First-principles data

LDA predicts that tetragonal Al₂ZnAuY [I4mm, tetragonal] (with the lattice vectors of YCuZnAl₂) has a density of states within about 0.2 eV of the Fermi level of 0.369 states/eV per atom. BLYP gives orthorhombic Al₃RhRu₃Ti [Amm2, orthorhombic] a density of states within about 0.2 eV of the Fermi level of 0.500 states/eV per atom.